Calculated properties

Task: estimate the HSE06 result for the C_O defect in cubic Sc₂O₃ [Ia3̄] (remark: this charge state isn't settled).
Answer: shortest C–O bond length, q = +6 1.38 Å and displacement of C from the lattice site in charge state +6 2.50 Å